Calculated properties

We ran MS2 on Sc$_{2}$AlInSi$_{4}$O$_{14}$ [C2, #5] (remark: doubtful: it includes the strain energy of another functional's geometry) and found that its energy of mixing from ScInSi2O7 and ScAlSi2O7 in the C2 structure is 12.96 meV/atom.